Simulation summary

Mg2Y Laves phase, neutral Y monovacancy, μ_Y at the Y-rich limit
functional: DFT-r2SCAN
remark: ends as Mg on Y's site beside a vacancy of Mg
ΔEf: 1.61 eV

GaSiO3 (P-31m), neutral Si vacancy, Si-rich
functional: DFT-r2SCAN
remark: ends as Ga on Si's site beside a vacancy of Ga
ΔEf: 11.39 eV

intermetallic ScPdPtGa (F-43m, no. 216), neutral Pt monovacancy, μ_Pt at the Pt-rich limit
functional: DFT-r2SCAN
remark: ends as Pd on Pt's site beside a vacancy of Pd
ΔEf: 1.01 eV

Cu3Ga2O18Se6 (P2_1/c, no. 14), neutral Ga monovacancy, μ_Ga at the Ga-rich limit
functional: DFT-r2SCAN
remark: ends as Cu on Ga's site, 4.5 Å from a vacancy of Cu
ΔEf: 7.23 eV

chalcopyrite As2CdSi (I-42d, no. 122), neutral Si monovacancy, μ_Si at the Si-rich limit
functional: DFT-r2SCAN
remark: ends as As on Si's site beside a vacancy of As
ΔEf: 2.31 eV

ScTi2N2 (Immm), neutral Sc vacancy, Sc-rich
functional: DFT-r2SCAN
remark: ends as Ti on Sc's site, 4.3 Å from a vacancy of Ti
ΔEf: 3.64 eV

Ag2Al2SeS3 (C2), neutral Al vacancy, Al-rich
functional: DFT-r2SCAN
remark: ends as Ag on Al's site beside a vacancy of Ag
ΔEf: 5.50 eV

Hf3NbO (Pm-3m), neutral Nb vacancy, Nb-rich
functional: DFT-r2SCAN
remark: ends as Hf on Nb's site beside a vacancy of Hf
ΔEf: 1.93 eV

Ti3AlC2 (P63/mmc), neutral Ti vacancy, site 4f at 1/3 2/3 0.13, Ti-rich
functional: DFT-r2SCAN
remark: ends as Al on Ti's site beside a vacancy of Al
ΔEf: 4.43 eV

ordered Zr0.75Ti0.25N (R-3m, no. 166), neutral Ti monovacancy, μ_Ti at the Ti-rich limit
functional: DFT-r2SCAN
remark: ends as Zr on Ti's site beside a vacancy of Zr
ΔEf: 2.34 eV

Ag2CdSiTe4 (I-42m), neutral Cd vacancy, Cd-rich
functional: r²SCAN+rVV10
remark: ends as Ag on Cd's site, 4.5 Å from a vacancy of Ag
ΔEf: 1.28 eV

Ti9SnO20 (C2/m), neutral Sn vacancy, Sn-rich
functional: DFT-r2SCAN
ΔEf: 8.94 eV

schafarzikite-type O4Sb2Zn, neutral Zn monovacancy, μ_Zn at the Zn-rich limit
functional: DFT-r2SCAN
remark: ends as Sb on Zn's site beside a vacancy of Sb
ΔEf: 3.22 eV

orthorhombic Cu2GeSe3, neutral Ge monovacancy, μ_Ge at the Ge-rich limit
functional: DFT-r2SCAN
remark: ends as Cu on Ge's site beside a vacancy of Cu
ΔEf: 0.80 eV

copper zinc indium sulfide (Cu2ZnIn2S5) (Cm, no. 8), neutral Zn monovacancy, μ_Zn at the Zn-rich limit
functional: DFT-r2SCAN
remark: ends as Cu on Zn's site beside a vacancy of Cu
ΔEf: 1.45 eV

ZnAu2F8 (P21/c), neutral Au vacancy, Au-rich
functional: DFT-r2SCAN
ΔEf: 5.87 eV

rubidium lithium vanadium sulfide (Rb2LiVS4) (Fddd, no. 70), neutral S monovacancy, μ_S at the S-rich limit
functional: r²SCAN+rVV10
ΔEf: 3.10 eV

GeO8Zr3 (I-42m, no. 121), neutral Zr monovacancy, Wyckoff position 4d at (0, 0.5, 0.25), in the Zr-rich limit
functional: DFT-r2SCAN
ΔEf: 15.90 eV

BeCu2GeS4 (I-42m, no. 121), neutral Be monovacancy, μ_Be at the Be-rich limit
functional: DFT-r2SCAN
remark: ends as Cu on Be's site beside a vacancy of Cu
ΔEf: 1.93 eV

epsilon1-Cu3Ge, neutral Ge monovacancy, μ_Ge at the Ge-rich limit
functional: DFT-r2SCAN
remark: ends as Cu on Ge's site, 4.5 Å from a vacancy of Cu
ΔEf: 0.41 eV

magnesium manganese scandium sulfide (Mg2Mn3ScS8) (C2/m, no. 12), neutral Sc monovacancy, μ_Sc at the Sc-rich limit
functional: DFT-r2SCAN
remark: ends as Mg on Sc's site, 4.4 Å from a vacancy of Mg
ΔEf: 6.30 eV

Co3Si (P63/mmc), neutral Si vacancy, Si-rich
functional: DFT-r2SCAN
remark: ends as Co on Si's site, 4.3 Å from a vacancy of Co
ΔEf: 1.75 eV

CuBS2 (I-42d), neutral B vacancy, B-rich
functional: DFT-r2SCAN
remark: ends as Cu on B's site, 4.5 Å from a vacancy of Cu
ΔEf: 1.47 eV

aluminum ruthenium oxide (AlRuO4) (P2_1/c, no. 14), neutral Ru monovacancy, μ_Ru at the Ru-rich limit
functional: DFT-r2SCAN
remark: ends as Al on Ru's site, 4.5 Å from a vacancy of Al
ΔEf: 6.71 eV